crystal & space group & theory & lowest optical-branch frequency at the BZ center (negative for an imaginary mode) [cm^-1] \\
\hline
Ti2RhPtSi2 & P-6m2 & PBEsol & 77.71 \\